- Pt migration along the Σ5 (310)[001] symmetric tilt grain boundary in fcc Rh: RPBE (remark: the same calculation in r2SCAN missed its lab check) activation energy for migration of the Pt–vacancy pair on Rh sites along [001] 0.93 eV, activation energy for migration of the Pt–vacancy pair on Rh sites along [1-30] 0.97 eV, diffusion barrier of the Pt interstitial or interstitialcy along [1-30] 0.52 eV